Simulation summary

| Compound | Space group | System | Theory | Result |
|---|---|---|---|---|
| Y<sub>2</sub>Co<sub>3</sub>Ru<sub>3</sub>Ni<sub>4</sub> | #191 | (1,1) superlattice | PET-OMat-S (machine-learned potential) | volume 14.7 Å³ per atom |
| TaTiRu2 | Pccm | 2 + 2 superlattice | r2SCAN | density of states within about 0.4 eV of the Fermi level 0.687 states/eV per atom |
| Nb4FeCu | P4/mbm | 2 + 2 superlattice | MS-PBEl | density of states within about 0.4 eV of the Fermi level 1.092 states/eV per atom |
| GeSeS | #115 | (2,2) superlattice | r²SCAN+D3(BJ) | energy of formation -0.34 eV per atom |